Simulation summary

We ran LAK on r2SCAN geometries on an O atom (bonded to 3 In and 1 Zn; to 4 In without the defect; 1.46 Å from the defect) at an O vacancy holding one H (charge +1; as H on metal; the missing O was bonded to 3 In and 1 Zn; nearest metals Zn at 1.6 Å, In at 2.1 Å, In at 2.6 Å, Zn at 3.0 Å and In at 3.0 Å) in amorphous indium gallium zinc oxide with an atomic ratio of In:Ga:Zn = 5:1:3 (remark: such values missed their lab check; a learned potential made the glass; the sign means little, as η is near 1) and found that its ¹⁷O C_Q is 2.83 MHz.
We ran r2SCAN with semicore states on an O atom (bonded to 1 In, 1 Ga and 2 Zn at 1.82 to 2.47 Å) in low-density amorphous structure of InGaZnO₄ at 5.53 grams per cubic centimetre (pristine, quenched model 1) (remark: such values missed their lab check; a learned potential made the glass; the sign means little, as η is near 1) and found that its ¹⁷O C_Q is -2.63 MHz.
We ran scalar-relativistic LDA on an isolated pair of neutral Rb and Au atoms (lowest electronic state found, head-on collision, by centre-of-mass energy) (remark: not checked against measurements) and found that its minimum approach distance at an energy of 1000 eV is 0.712 Å and its minimum approach distance at an energy of 3000 eV is 0.520 Å.
When a C atom (bonded to 3 H and C; one of 6 alike) of gaseous tris(acetylacetonato)gallium (Ga(acac)3) (isolated molecule) is calculated with r2SCAN+rVV10, the C–H bond length is 1.09 Å and the length of the C–C bond is 1.50 Å.
When the gas-phase reaction SiCl(CH3)3 → Si(CH2)(CH3)2 + HCl is calculated with PBE0-D3(BJ), the absolute value of the TS imaginary frequency is 625 cm-1, the C-H bond length in the transition state (breaking bond) is 1.577 Å, the Si-Cl bond length in the transition state (breaking bond) is 3.135 Å and the Cl-H bond length in the transition state (forming bond) is 1.497 Å.
We ran rev-vdW-DF2 on H loss from SiHCl₃* to give SiCl₃* and H* on the Si-terminated (10-11) facet of hexagonal-phase MoSi₂ (remark: not checked against measurements) and found that its reaction energy E_rxn, non-interacting separate adsorbates is -0.68 eV.
When acac* + N₂H₄* → Hacac* + NH₂NH* on Rh(211) (Hacac: acetylacetone (enol), acac: acetylacetonate) is calculated with harmonic transition-state theory on rev-vdW-DF2 (remark: this method missed its lab check on barriers), the log10(k_rev/s⁻¹) at 300 °C, per site at unit coverages is 8.2.
When anatase-type TiO₂ containing 1 oxygen vacancy and 1 Ti-site Ba for every 8 formula units (energetically preferred among sampled configurations, mechanically free, P1 structure, axes a ≤ b of the anatase parent cell) is calculated with PBEsol (remark: the same calculation in r2SCAN+rVV10 missed its lab check; the anatase cell is probably only metastable; the anatase cell is partly reconstructed; functionals give different space groups; the cell is polar, so this may be a frozen ferroelectric's response), the polar soft-mode frequency ωSM along a is 45 cm-1, the frequency of the b-polarised soft phonon is 75 cm-1, the frequency of the soft mode polarized along c is 331 cm-1, the soft-mode fraction of the ionic dielectric tensor component ε_ion,aa is 0.85, the soft-mode fraction of the ionic dielectric constant along b is 0.12 and the fraction of the c-axis ionic permittivity due to the soft mode is 0.21.
When SrPtIn2 (Cmcm) (r2SCAN structure, axes a < c < b) is calculated with PBEsol, the ballistic-limit conductance per cross-sectional area, current crossing the (111) plane is 0.419 ×10¹⁵ S/m².
When the gas-phase ligand exchange CoCl2 + BH3 → CoHCl + BH2Cl is calculated with ωB97X-D3(BJ), the length of the first reactant's cobalt–chlorine bond undergoing reaction is 2.09 Å, the Mayer bond order in reactant 1 of the Co–Cl bond involved in the reaction is 1.13, the Hirshfeld atomic charge on cobalt in reactant 1 is 0.44 e, the second reactant's reacting B–H bond length is 1.20 Å, the B-H Mayer BO (reacting bond, reactant 2) is 0.98 and the B Hirshfeld charge (reactant 2) is 0.18 e.
We ran transition-state theory with Eckart tunneling on ωB97M-V//ωB97X-D3(BJ) on the gas-phase reaction Mo(MeCp)(CO)(NO) + HOSiH2OSiH2OH → MoH(OSiH2OSiH2OH)(MeCp)(CO)(NO) (second reactant: a molecular model of a pair of neighbouring silanols; surface modeled: silica) (remark: not checked against measurements; a proton relay through the neighboring OH wasn't searched, and can be far lower; overstated, as the saddle lies below the reactants) and found that its common logarithm of the high-pressure limiting rate coefficient in cm³ molecule⁻¹ s⁻¹ at 100 °C is -12.3, its common logarithm of the high-pressure limiting rate coefficient in cm³ molecule⁻¹ s⁻¹ at 200 °C is -13.4, its common logarithm of the high-pressure limiting rate coefficient in cm³ molecule⁻¹ s⁻¹ at 300 °C is -14.0 and its common logarithm of the high-pressure limiting rate coefficient in cm³ molecule⁻¹ s⁻¹ at 400 °C is -14.4.
We ran PBEsol ΔSCF on r2SCAN+rVV10 geometries on a surface Al atom (bonded to 6 O; 0.7 Å below the adsorbate-free surface's top heavy atom) beside the adsorbed product of the step Hf(NEtMe)4 → Hf(NEtMe)3* + NEtMe* on clean (0001)-oriented α-Al₂O₃ surface (adsorption density 0.73 nm⁻²) (remark: its lab check passed, but had no case like this; the product may have lower forms) and found that its ΔBE(Al 2p3/2) vs. the substrate peak is -0.10 eV.
When the reaction Y* + 3 F* + 3 Hhfac(g) → Y vacancy + Y(hfac)3(g) + 3 HF(g) at a top Y atom (originally bonded to 8 F) on YF3(010) (1.66 nm² cell) is calculated with rev-vdW-DF2//r2SCAN+rVV10 (remark: r2SCAN+rVV10 missed its lab check on which materials etch), the overall reaction energy, normalised to the number of atoms removed is 4.04 eV.
We ran LDA on polar orthorhombic (Pca21) HfO₂ with Sc on 6.25% of the cation sites and compensating vacancies on 1.56% of the O sites (epitaxially strained to the (001) plane of the polar phase at -3% biaxial strain, in its own lowest-energy orientation, single Hf₃₀Sc₂O₆₃ SQS) (remark: not checked against measurements) and found that its smallest pseudocubic lattice constant is 4.827 Å, its bpc (apc ≤ bpc ≤ cpc) is 5.019 Å and its longest pseudocubic lattice parameter is 5.237 Å.
When the transition state of the gas-phase reaction Ti(N(CH3)2)4 + cyclo[NHSiH2NHSiH2] → Ti(cyclo[NSiH2NHSiH2])(N(CH3)2)3 + HN(CH3)2 (singlet path; second reactant: a molecular model of a silazane ring of two Si; surface modeled: silicon nitride) is calculated with ωB97X-D3(BJ), the r(Ti–N) for the bond being broken is 2.11 Å, the bond order (Mayer) of the Ti–N bond undergoing cleavage is 0.62, the r(H–N) for the bond being broken is 1.22 Å, the bond order (Mayer) of the H–N bond undergoing cleavage is 0.49, the Ti-N distance (forming bond) is 2.26 Å and the MBO of the forming Ti–N bond is 0.42.
We ran PBEsol on S diffusion along the coincidence interface of Cu(111) with β-Si3N4(0001) (9:1 heterointerface supercell, azimuthal angle 0°, misfit strain of -0.3% and -0.3% accommodated in Si₃N₄) (remark: the same calculation in r2SCAN missed its lab check; an idealized interface) and found that its migration energy of the S–vacancy pair on Cu sites along [-101] is 1.46 eV and its migration energy of the S–vacancy pair on Cu sites along [1-21] is 1.46 eV.
We ran transition-state theory on ωB97M-V//r2SCAN+rVV10 on tricarbonyl(trimethylenemethane)ruthenium adsorbed on a full inhibitor layer of acetic acid (bound by AcOH + OH* → C2H3O2* + H2O; 4.5 per nm²), less one molecule per cell, on hydroxylated m-ZrO₂(-111) with 4.5 bridging OH/nm² (surface cell area 1.33 nm², p = 10 Pa) (remark: not checked against measurements; with estimated vibrations) and found that its log10 of the equilibrium fractional coverage by the intact molecule at 250 °C, ignoring reactions is -4.8.
When a C atom (bonded to 2 H and 2 C; one of 2 alike) of intact adsorbed Ru(EtCp)2 on clean Ru(0001) surface (adsorption density 0.99 nm⁻²) is calculated with r2SCAN ΔSCF on r2SCAN+rVV10 geometries (remark: its lab check passed, but had no case like this; at best metastable, as a reacted form is lower), the EB(C 1s) (EF = 0, calibrated to one experimental line) is 285.10 eV.
We ran PBEsol (partly with r2SCAN force constants) + T-matrix and Boltzmann transport on a vacant O lattice site in monoclinic Ga₂O₃ (threefold-coordinated O site with two tetrahedral Ga neighbors, neutral charge state, defect concentration 1 × 10²⁰ cm⁻³, directionally averaged) (remark: the same calculation in r2SCAN missed its lab check; a lower structure may have been missed; this charge state may not be the stable one) and found that its lattice thermal conductivity κL at 200 K is 23.9 W/mK, its lattice thermal conductivity κL at 400 K is 11.2 W/mK and its lattice thermal conductivity κL at 600 K is 7.43 W/mK.
When a rearranged hydroxyl-terminated (OH) hexagonal La₂O₃(0001) slab in which F atoms replace 10.0 OH groups per nm² (A = 1.20 nm² per surface cell) is calculated with HSE06//r2SCAN+rVV10 (remark: a rebuilt layer, which a real surface needn't reach), the vacuum level offset between the modified and unmodified surfaces (modified minus unmodified), referenced to the bulk-like region of the slab is 1.45 eV.
We ran PBEsol on the Mnᵢ defect in ferroelectric orthorhombic HfO₂ (lowest-energy structure on the migration pathway) (remark: depends on the cell's size; the supercell may bias an open shell's anisotropy; not checked against measurements) and found that its lowest eigenvalue of the elastic dipole tensor in charge state +3, with the Fermi level at the VBM (positive for lattice expansion) is 12.1 eV, its elastic dipole tensor, middle principal component, q = +3, EF at VBM, positive if the defect expands the lattice is 13.2 eV and its P_max(q = +3, EF = E_VBM), largest eigenvalue of the elastic dipole tensor (positive = expansion) is 28.9 eV.
We ran binary-encounter-Bethe (BEB) theory on Hartree-Fock orbitals with an ωB97M-V threshold on gaseous Si3H8 (name: trisilane) (remark: not checked against measurements) and found that its total electron impact ionisation cross-section at 70 eV is 12.8 Å², its total electron impact ionisation cross-section at 100 eV is 11.8 Å², its total electron impact ionisation cross-section at 200 eV is 8.63 Å², its total electron impact ionisation cross-section at 500 eV is 4.75 Å² and its total electron impact ionisation cross-section at 1000 eV is 2.80 Å².
When LiNbO₃ (R3c) (LiNbO₃ prototype, [2-1-13] tensile loading, all other stresses zero) is calculated with HSE06 on r2SCAN geometries (remark: the same calculation in r2SCAN missed its lab check), the ideal strength in tension, estimated at the strain where the r2SCAN stress peaks is 8.73 GPa.
When an isolated Pt atom on unsupported graphene with a divacancy whose rim has 4 C sites occupied by O (adsorption configuration, supercell of 70 atoms excluding the adatom) is calculated with r2SCAN+rVV10, the work function on the side with the atom is 4.10 eV.